First-principles data

[r2SCAN] single B atom inserted into amorphous Ta2N, mean of the values at each cell's most stable position (remark: a most stable site has a host atom moved to another place, and a lower one may have been missed; a learned potential made the glass): number of nearest neighbours of B = 7.7